When a barium dopant on a rubidium site in rhombohedral RbLuSe<sub>2</sub> [R-3m, rhombohedral] (sublattice concentration 1/7) is calculated with HSEsol (remark: doubtful), the net spin moment of the cell is 1 μB.